First-principles data

AlGa$_{2}$B$_{2}$P$_{5}$ (space group Cm, No. 8); MACE-MPA-0 (machine-learned potential); volume 17 Å³/atom
Zr$_{2}$ScZn (space group P4mm, No. 99); DFT (PBEsol); volume 20 Å³/atom
TaMg$_{2}$N$_{3}$ (space group C2/m, No. 12); DFT (PBEsol); volume 10 Å³/atom
BeCd$_{2}$MgS$_{4}$ (space group Pm, No. 6); r2SCAN meta-GGA; volume 22 Å³/atom